Calculated properties

## interstitial O in a stack of monoclinic ZrO2(010) between TiN(001) electrodes with 5.5 more O per nm², 8.1 Å from the electrode's outer plane at interface 1, in the monoclinic ZrO2, 9.2×10¹³ per cm²
DFT-HSE06 results
remark: one site in one model
charge state q(EF = EF,electrode): -2 e
Bader electrons gained by the electrode from the defect: -0.72
distance from the O atom to its nearest bonded neighbour, Zr: 2.04 Å
qB(O), the net Bader charge: -1.31 e

## Xe–Hg pair (neutral atoms, isolated), lowest-lying state found, unrestricted orbitals
scalar-relativistic r²SCAN results
Nα − Nβ at R = 2.6 Å: 0.00
Nα − Nβ at R = 2.8 Å: 0.00
Nα − Nβ at R = 3 Å: 0.00
Nα − Nβ at R = 3.25 Å: 0.00
Nα − Nβ at R = 3.5 Å: 0.00
Nα − Nβ at R = 3.75 Å: 0.00

## Ge vacancy near the interface of SiO2 on relaxed Si0.75Ge0.25(001), distance into Si0.75Ge0.25 from interface 1: 7.9 Å, first coordination shell of 1 Ge and 3 Si
DFT-HSE06 results
remark: one site in one model; not converged with the cell's size; this method missed its lab check
effective Hubbard correlation energy U of the defect at charge -1: 0.42 eV
effective Hubbard correlation energy U of the defect at charge -2: 0.58 eV

## amorphous Ga2O3, O atom (bonded to 3 Ga; 3.59 Å from the defect) at an O vacancy holding two H (charge 0; as two H on metals; the missing O was bonded to 3 Ga; nearest metals Ga at 1.8 Å, Ga at 1.8 Å, Ga at 2.5 Å, Ga at 3.1 Å and Ga at 3.5 Å)
DFT-r2SCAN results
remark: such values missed their lab check; a learned potential made the glass
¹⁷O C_Q: 5.03 MHz
EFG tensor asymmetry: 0.60

## Ru in Fm-3m, interstitial C at the intrinsic stacking fault on (111)
r²SCAN (VASP) results
remark: not checked against measurements
segregation energy at the lowest-energy site in the fault (negative = bound): 1.021 eV
minimum segregation energy among sites near the fault, negative if attractive: 0.105 eV

## polar o-Hf0.5Zr0.5O2 co-doped on the cation sublattice with Sc (12.5%) and Nb (12.5%), stress-free, one SQS (Hf12Zr12Sc4Nb4O64), homogeneous switching, polar layers become spacers and spacers become polar
r²SCAN+rVV10 results
remark: not checked against measurements; another path to the same state is lower
energy barrier to polarisation reversal, ΔEb: 77.1 meV per formula unit

## α-cristobalite SiO2(101) with 4.9 single silanols per nm², C atom (bonded to 2 H and 2 C; one of 2 alike) of intact adsorbed Mg(EtCp)2, coverage 0.61 per nm²
PBEsol ΔSCF on r²SCAN+rVV10 geometries results
remark: not checked against measurements
core-level C 1s binding-energy shift (relative to C bonded to 2 H and 2 C in gaseous Mg(EtCp)2): -0.93 eV

## a 4-atom Pt cluster on bare MgO(100), lowest heaped or upright form
r²SCAN+rVV10 results
minimum Pt-Pt interatomic distance in the cluster: 2.51 Å
distance to the nearest surface O atom: 2.10 Å
Bader net charge on the supported cluster (positive = electron-deficient): -0.74 e
net spin magnetization of the cluster by Hirshfeld partitioning: 1.8 μB
adhesion energy from a single-point free-cluster reference at the supported geometry (positive if bound): 4.91 eV

## free-standing (001) slab of monoclinic (P21/c) HfO2 with 6 cation layers, adsorbate density 1 H2O/26 Å² on each face
r²SCAN+rVV10 results
remark: not checked against measurements
average bond length d_avg of surface O coordinated to 2 metal atoms: 1.99 Å
avg. Bader charge of surface O (CN = 2): -1.25 e
average bond length d_avg of surface O coordinated to 3 metal atoms: 2.11 Å
avg. Bader charge of surface O (CN = 3): -1.32 e
mean cation–OH bond distance for 2-fold coordinated OH at the surface: 2.16 Å
average Bader charge of surface OH bonded to 2 cations: -0.68 e

## amorphous In-Ga-Zn oxide (In:Ga:Zn = 3:1:1), O atom (bonded to 1 In, 1 Ga and 1 Zn; 3.27 Å from the defect) at interstitial H (charge -1; as a hydroxyl; nearest metals Ga at 2.4 Å, Zn at 2.7 Å, Ga at 2.8 Å, Zn at 2.8 Å and Zn at 3.0 Å)
DFT-r2SCAN results
remark: not checked against measurements; a learned potential made the glass; it may ionize in a larger cell; metals trap two of the electrons, and in HSE06 such forms are almost never as stable as charge +1; includes a lasting rearrangement of the glass; without the cell's charged background, about 0.2 eV higher per unit of positive charge; with the core hole its sign may differ
initial-state contribution to the O 1s binding energy shift from the average over O atoms in the defect-free film: 0.06 eV
initial-state O 1s core-level shift (CLS) from the same atom's binding energy in the pristine structure: 0.08 eV

## RhSi in Pnma, B migration by the interstitial mechanism, in the fastest direction, along [100], under 1 bar each of B2H6 and H2, as if the solution stayed dilute and no compound formed
r²SCAN + harmonic transition-state theory results
remark: not checked against measurements
log10 permeability in atoms/(m·s) at 100 °C: -2.4
log10 permeability in atoms/(m·s) at 400 °C: 11.0

## V_O with 2 added F near the a-HfO2/a-InGaZn4O7 interface, at a depth of 0.6 Å in amorphous InGaZn4O7 from interface 1
DFT-HSE06 results
remark: one site in one model; a nearby site is lower; a lower state of another sort isn't counted; includes a wider rearrangement of the stack; a lower structure may be missing; not checked against measurements
passivation energy with respect to molecular F2 for EF at midgap of amorphous InGaZn4O7 (exothermic < 0): -5.01 eV
energy change on passivating with 2 HF and liberating H2 (negative if exothermic), EF at mid-gap of amorphous InGaZn4O7: 0.80 eV